{"compound": "Si", "system": "substitutional beryllium, charge -1, C3v but nearly Td symmetry, atom: the defect's Be, with 4 Si as neighbours", "method": "DFT-r2SCAN", "remark": "a nearby empty level may soften the modes too much", "highest local vibrational mode (LVM) frequency with only this atom allowed to move [1/cm]": 537, "Einstein wavenumber along the intermediate principal axis (all other atoms fixed) [1/cm]": 460, "lowest principal Einstein frequency of the atom with the rest of the lattice held fixed [1/cm]": 429}
{"compound": "bixbyite In2O3", "space_group": "Ia-3", "system": "P on O's site, net spin 1 μB at charge +4 and 0 μB at charge +3", "method": "DD-r²SCAN", "remark": "it has rearranged away from the named sites; one charge is never the lowest (negative U); the host also self-traps holes; such values missed their lab check", "vertical photoluminescence energy for hole capture at charge +3 [eV]": 0.72, "E_opt (vertical), hole photoionization to the valence band from charge +4 [eV]": 2.78}